DFT results

Formula	Symmetry	System	Theory	Remark	Result
a-InGaZnO₄ (low density, 4.75 g/cc)	-	O atom (bonded to 2 In, 1 Ga and 1 Zn at 1.87 to 2.24 Å), melt-quench model no. 8, without defects	HSE06 on r2SCAN geometries	such values missed their lab check; a learned potential made the glass; the sign means little, as η is near 1	¹⁷O C_Q -2.79 MHz
Si(OSiH₃)₃-GeH₃ + OH⁻(aq) (Si–Ge cleavage, cluster model of SiGe under native oxide)	-	associative pathway, 3 additional explicit waters, etchant concentration 1 mol/L	ωB97M-V/C-PCM//B3LYP-D4	this method missed its lab check	ΔG(separated reactants → product complex) at 25 °C -113.0 kJ mol⁻¹
*BHCl₂ → *BHCl + *Cl over Mo(321)	-	-	optB88-vdW//rev-vdW-DF2	the same calculation in rev-vdW-DF2 missed its lab check	transition-state energy relative to the adsorbed reactant 0.05 eV; saddle-point energy with respect to the gaseous reactant -2.35 eV
monoclinic HfO2	P21/c	N on O's site next to Sn on Hf's site, charge +4, at a 3-fold site of O, C1 symmetry	RPBE at r2SCAN's lattice	-	average distance between the defect N atom and 2 neighboring O atoms 1.377 Å